Computed values

According to r²SCAN with semicore states, an O atom (bonded to 2 Ga and 2 Zn at 1.83 to 2.22 Å) in amorphous Ga-Zn oxide (Ga:Zn = 2:1) (defect-free, quenched sample 3) (remark: such values missed their lab check; a learned potential made the glass; the sign means little, as η is near 1) has a ¹⁷O NMR quadrupolar coupling parameter C_Q of -2.72 MHz.
According to r²SCAN, fcc Rh Σ7 (321)[-111] symmetrical tilt boundary containing Ni (substituting on the most compressed Rh site, one solute atom per 0.81 nm²) (remark: this method missed its lab check) has a segregation energy relative to a substitutional site in bulk Rh (negative = favorable segregation) of -0.06 eV.
According to RPBE on r²SCAN geometries, substitutional sodium on an tungsten site in a-W39Si23N38 (mean over sites) (remark: not checked against measurements; a learned potential made the glass) has an energy of substitution with Na and W chemical potentials taken from the bulk elements of 0.78 eV.
At the PW6B95-D3(BJ)//ωB97X-D3(BJ) level, the gas-phase oxidative addition Ir(hfac)(CO)2 + HI → IrH(hfac)I(CO)2 (hfac: hexafluoroacetylacetonate) (remark: the same calculation in ωB97M-V missed its lab check on transition metals' reaction enthalpies; the path may end in a higher isomer of the product) shows an enthalpy of reaction at 298 K of -57.0 kJ mol⁻¹.
According to B3LYP-D4/C-PCM, the second intermediate in the aqueous oxidation of the Ge-Si bond of Ge(OH)3-SiH3 (a cluster model of SiGe) by H2O2 with HF (3 further explicit waters, etchant at 1 mol/L, its parts already together, multistep oxidation; at this point: with the bond broken and nothing in its place) has a length of the Ge–Si bond to the leaving group of 6.401 angstrom.
According to harmonic transition-state theory on RPBE//rev-vdW-DF2, the reaction Al(C2H5)3* → Al(C2H5)2* + C2H5* on Al-terminated γ-TiAl(110) precovered with 3.7 N(CH3)2 per nm² (1.37 nm² cell) (remark: the barrier may be far too high, as the path may not begin at the reactant's lowest pose; the layer rearranges into a higher form than its reference, and a lower one may exist; getting through the layer probably has a higher barrier; may be too fast, as any rise to the separated fragments isn't counted) has a log10(s_r) at 300 °C, with s_r the reactive sticking coefficient without blocking by the layer of -26.5.
At the r²SCAN ΔSCF on r²SCAN+rVV10 geometries level, a Cl atom (bonded to Al of the surface) of reacted SiHCl3 (split into Cl2HSi (on O) and Cl (on Al)) on amorphous Al2O3 surface with F at an areal density of 7.2 atoms/nm² (coverage 0.90 per nm²) (remark: not checked against measurements; one small patch, and a learned potential made the glass; the surface is metastable, as it has a lower form; other products may be lower) shows a Cl 2p3/2 XPS chemical shift referenced to the Cl atom bonded to Si in the free SiHCl3 molecule of -1.89 eV, a ΔBE_initial(Cl 2p3/2) vs. Cl bonded to Si in SiHCl3(g) of -1.20 eV and a final-state relaxation contribution to the Cl 2p3/2 chemical shift from chlorine bonded to silicon in the free SiHCl3 molecule of -0.69 eV.
At the TASK level, Zn on Hf's site near the interface of amorphous HfO2 on amorphous InGa3Zn2O8 (0.9 Å into the amorphous HfO2 from interface 2, at a site bonded to 6 O) (remark: one site in one model; includes a wider rearrangement of the stack; involves a charge at which the stack's own anions bond to each other; not converged with the cell's size; the same calculation in HSE06 missed its lab check) shows a Hubbard U of the defect level, U_eff, with q = +1 as the middle charge state of 0.00 eV and a Hubbard U of the defect level, U_eff, with q = 0 as the middle charge state of 1.01 eV.
At the HSE06 level, a scandium-on-silicon substitution adjacent to a magnesium-on-silicon substitution in 4H-silicon carbide [P63mc, #186] (4H polytype, charge 0, spin 3/2, on the hexagonal site of Si and the quasi-cubic site of Si, about Cs symmetry, nucleus: Si with 4 C at 1.85 to 1.89 Å, 3.49 Å from the atom with the most spin, mean of 2 alike) (remark: the ground state is unsure; the isotropic part lacks core polarization) shows a ²⁹Si HFC A_xx (principal value of smallest magnitude) of 7.73 MHz, a ²⁹Si hyperfine parameter A_2 (principal values ordered by magnitude) of 8.96 MHz and a largest-magnitude principal value of the ²⁹Si hyperfine tensor of 9.29 MHz.
According to PBEsol ΔSCF on r²SCAN+rVV10 geometries, an N atom (in C6H18N3Zr; bonded to 2 C and Zr, and to Ge of the surface) of the adsorbed product of the step Zr(NMe2)4 → Zr(NMe2)3* + NMe2* on bare Ge(100) in the p(2×2) buckled-dimer reconstruction (coverage 0.78 per nm²) (remark: not checked against measurements; the product may have lower forms) has a N 1s core-level shift relative to N bonded to 2 C and Zr in gas-phase Zr(NMe2)4 of 1.00 eV.
At the HSE06 level, Ca on Zr's site next to Ta on Zr's site in monoclinic ZrO2 [P21/c] (charge -2, spin 1/2, about C1 symmetry, nucleus: Ca with 7 O at 2.22 to 2.43 Å, part of the defect, 3.31 Å from the atom with the most spin) shows a C_Q(⁴³Ca) of -1.60 MHz, a η_Q of 0.58 and a site spin magnetisation (Voronoi-cell integration) of 0.000 electrons.
According to HISS, an In DB (neighbors: 2 As, 1 O) near the Al2O3/InAs(001) interface (In-terminated InAs) (0.5 Å into the InAs from interface 2, the lower cation-terminated (001) face of InAs against Al2O3) (remark: one site in one model; a nearby site is lower; a lower state of another sort isn't counted; a charge may be bound only by the small cell; the same calculation in HSE06 failed its lab check on Si and SiC) has a Hubbard U of the defect level, U_eff, with q = 0 as the middle charge state of 0.34 eV.
At the r²SCAN+rVV10 level, orthorhombic phosphorus (P) [Cmce, #64] (black-phosphorus-type structure, axes a < c < b, in shear on (010) along [101], other stresses relaxed) shows a stored elastic energy under 15.8% shear deformation of 7.7 meV/atom and a stored elastic energy under 17.5% shear deformation of 9.2 meV/atom.
According to LAK on r²SCAN geometries, an In atom (bonded to 6 O at 2.12 to 2.36 Å) in a-InZnO (In:Zn = 1:1) (defect-free, quenched sample 6) (remark: such values missed their lab check, which had only other elements; a learned potential made the glass) has a ¹¹⁵In C_Q of 181 MHz.
At the ωB97M-V//r²SCAN+rVV10 level, the reaction O-H* + InMe3 → O-InMe2* + CH4 (first ligand exchange) on Si0.5Ge0.5(100), with OH on each dimer's Si and H on its Ge, on alternate sides of the row (1.22 nm² cell) (remark: r2SCAN+rVV10 missed its lab check on barriers; one random arrangement of the alloy) shows an E_a (relative to the adsorbed state) of 0.95 eV, a transition-state energy relative to the separated reactants of -0.11 eV and a reverse barrier from the adsorbed products of 1.48 eV.
At the RPBE on r²SCAN+rVV10 geometries level, the short-circuited RhAl(001)/wz-Zn0.67Mg0.33O(0001)/RhAl(001) heterostructure with each electrode terminated by its Al plane (8 cation planes thick, ordered alloy with zigzag chains of the rarer cation, CsCl-type RhAl strained to fit the film, single domain) (remark: the same calculation in r2SCAN+rVV10 missed its lab check; the electrode is strained by up to 5.8%; an interface reacted; a band edge is near the Fermi level in r2SCAN+rVV10, so carriers may spill into the film; includes any change in the interface's bonding) shows a change in electron Schottky barrier height on polarization reversal (P away from minus toward the electrode) of -0.52 eV.
According to HSE06 ΔSCF, a Si atom (bonded to 4 O at 1.57 to 1.71 Å; 3.2 Å from the defect's centre; 2.0 Å into the amorphous SiO2 from the interface) at a Si dangling bond (backed by three C) (charge +1; 0.6 Å into the 4H-SiC from the interface) in a stack of SiO2 on 4H-SiC(1-100) (remark: atoms' shifts narrowly missed their lab check; one small model of the interface; the frozen core made Si's shifts 12% too large in test molecules) has a XPS binding-energy shift of Si 2p from the same atom's defect-free value of 1.27 eV.
At the RPBE//rev-vdW-DF2 level, the reaction Al(Me-amd)(C2H5)* → Al(Me-amd)* + C2H5* on Al-terminated NiAl(100) (Me-amd: N,N'-dimethylacetamidinate) (remark: the barrier may be too low, as DFT didn't follow the whole path) shows a transition-state energy relative to the adsorbed reactant of 1.31 eV.
At the HISS level, interstitial H near the interface of Al2O3 on Ge(001) (4.6 Å into the amorphous Al2O3 from interface 1, the upper (001) face of Ge against Al2O3, bonded to 1 O at charge +1, bonded to 2 Al at charge -1) (remark: one site in one model; one charge is only metastable; includes a wider rearrangement of the stack; the same calculation in HSE06 missed its lab check) shows a (+1/-1) charge transition level above the Ge VBM of 2.27 eV.
At the optB86b-vdW level, a vertical stack of monolayer ZrS2 (top) and polar monolayer CuBiP2S6 (bottom) (√3×√3 on 1×1 cells, rotated by 30°, the polar layer strained to fit, the polar layer's dipole towards ZrS2, which lies on its side with the Cu) (remark: not checked against measurements) shows an energy of the valence band top measured from the vacuum level above of -6.122 eV and a vacuum-aligned CBM (top-side vacuum reference) of -5.467 eV.
At the r²SCAN level, wurtzite GaN with Be on 25% of the cation sites and Ge on 25% of the cation sites (stress-free, one quasi-random Ga24Be12Ge12N48 cell, single domain) (remark: not checked against measurements) shows a stiffness tensor element c11 of 368 GPa, a stiffness tensor element c12 of 118 GPa, a stiffness tensor element c13 of 87 GPa, a stiffness tensor element c33 of 406 GPa and a stiffness tensor element c44 of 107 GPa.
At the rev-vdW-DF2//r²SCAN+rVV10 level, the reaction O-H* + O-WCl5* → (O)2WCl4* + HCl (later ligand exchange; following O-H* + WCl6 → O-WCl5* + HCl; the grafted W is bonded to one O of the surface) on amorphous SiO2 surface bearing 4.1 OH groups per nm² (1.45 nm² cell) (remark: r2SCAN+rVV10 missed its lab check on barriers; may be largely strain; one patch of a glass that a learned potential made) shows a reaction barrier of 1.75 eV and a reverse barrier from the adsorbed products of 1.26 eV.
According to r²SCAN with half a core hole, an O atom (neighbours Zn at 2.05 Å (which has 4 O), In at 2.14 Å (5 O), In at 2.23 Å (6 O), In at 2.25 Å (5 O)) in a-InZnO (In:Zn = 2:1) (defect-free, quenched sample 2, 1 eV broadening, energy scale calibrated to ZnO's measured peak) (remark: not checked against measurements; a learned potential made the glass) has a σ_peak (O K-edge absorption, 1st of 2 peaks) of 1.18 Mb and an O K-edge absorption cross section at the 2nd of 2 peaks of 0.52 Mb.
At the rev-vdW-DF2 level, Ni(CH2CHCH2)2_ad → Ni(CH2CHCH2)_ad + CH2CHCH2_ad on Ni-precovered NiSi2(111) (Si-term., 15.6 Ni_ad/nm²) (1.15 nm² cell) (remark: this method puts whole depositions too far uphill; an adsorbed state may be short-lived) shows a reaction energy relative to isolated adsorbed species, without coadsorbate interactions of -0.14 eV.
At the HSE06 level, an As dangling bond (backed by two Ga) with O in place of the As near the interface of Al2O3 on As-terminated GaAs(001) (0.7 Å into the GaAs from interface 1, the upper As-terminated (001) face of GaAs against Al2O3) (remark: one site in one model; one charge is only metastable; the carrier is trapped on other atoms nearby; this method missed its lab check) shows a thermodynamic charge-state transition energy (+1/0) from the valence band top of GaAs of -0.08 eV.
At the rev-vdW-DF2//r²SCAN+rVV10 level, the removal of one surface atom as ZrF4(g) on initially unpassivated ZrN(100) with fluorine adsorbed to an areal density of 9.5 atoms/nm² (0.84 nm² cell) (remark: not checked against measurements; a rebuilt layer, which a real surface needn't reach; an upper bound) shows an energy cost of removal at the easiest site found, with any ligands abstracted from the surface of 3.59 eV.
According to r²SCAN molecular dynamics, a recoiling Se atom in WSe2 (2H polytype, bonded to 3 W, 150-atom cell at 0 K, at r2SCAN+rVV10's lattice, kicked along [-0.11 -0.89 1 -0.55], 104° from pointing at a bonded neighbour, on a line that passes 1.2 Å from the Se atom 4.9 Å ahead, one trajectory after a recoil of 11.9 eV) (remark: may be off, as a trajectory didn't conserve energy well) has a recoil atom displacement after 7.21 fs of 0.38 angstrom, a recoil atom displacement after 9.37 fs of 0.50 angstrom, a recoil atom displacement after 13.8 fs of 0.72 angstrom, a recoil atom displacement after 18.44 fs of 0.94 angstrom, a recoil atom displacement after 28.54 fs of 1.38 angstrom and a recoil atom displacement after 43.22 fs of 1.94 angstrom.
At the r²SCAN ΔSCF on r²SCAN+rVV10 geometries level, a C atom (in C2H6In; bonded to 3 H and In; one of 2 alike) of the adsorbed product of the step InMe3 → InMe2* + Me* on Ru(0001), with a quarter layer of O in hcp hollows (2×2) (coverage 0.99 per nm²) (remark: its lab check passed, but had no case like this; the product may have lower forms) shows an E_B(C 1s) (E_F = 0, calibrated to one experimental line) of 284.37 eV.
According to B3LYP-D4/C-PCM with no outer waters, [Zn(C5H7O2)2(H2O)2](aq) (octahedral, singlet, ligand bound by 4 carbonyl O; ligand, in any protonation state: acetylacetonate) has a shortest bond length from Zn to the ligand's carbonyl O of 2.040 Å, a longest bond length from Zn to the ligand's carbonyl O of 2.067 Å, a shortest Zn–O(water) distance of 2.236 angstrom and a longest Zn–OH2 bond length of 2.260 angstrom.
According to r²SCAN, the 11 O atoms (those within 4 Å of the defect) at interstitial H (charge -1; as H on metal; nearest metals In at 1.9 Å, In at 2.0 Å, In at 2.7 Å, In at 2.9 Å and In at 3.5 Å) in a-InGaZnO (In:Ga:Zn = 4:1:1) (remark: not checked against measurements; a learned potential made the glass; usually not the lowest form at this charge; without the cell's charged background, about 0.2 eV higher per unit of positive charge) has a mean O 1s binding energy shift in the initial-state approximation, relative to the same atoms without the defect of -0.11 eV.
At the r²SCAN molecular dynamics level, the recoil ejection of S from the surface of initially clean Cu(110) surface with S at a coverage of 11.2 × 10¹⁴ cm⁻² (kick along the outward normal to the S atom, which has 4 S-Cu bonds to the surface and is outermost, 0.72 nm² cell at 0 K, one trajectory after a recoil of 6.542 eV) shows a surface-normal KE of S (t = 8.63 fs) of 5.74 eV, a surface-normal KE of S (t = 18.4 fs) of 4.14 eV, a surface-normal KE of S (t = 28.12 fs) of 2.85 eV, a surface-normal KE of S (t = 42.51 fs) of 1.79 eV, a surface-normal KE of S (t = 60.71 fs) of 1.12 eV and a surface-normal KE of S (t = 79.16 fs) of 0.82 eV.
At the RPBE level, Si at the Σ19 (331)[1-10] symmetric tilt grain boundary in fcc Al (1.15 solute atoms per nm²) (remark: the same calculation in r2SCAN missed its lab check) shows an energy change on moving the solute from its most stable bulk Al site to the most stable segregation site (negative if bound) of -0.25 eV.